We ran PBE on mawbyite (H2PbFe2As2O10) (under biaxial strain of -3% in the (100) plane) and found that its spin polarisation near the Fermi level is -20.61 %, its largest spin moment on one atom is 3.747 μB and its mean in-plane stress, positive in tension is -5.094 GPa.

We ran SCAN on BiRuLa2O6 in R3 and found that its spin polarisation near the Fermi level is -100 % and its largest spin moment on one atom is 0.789 μB.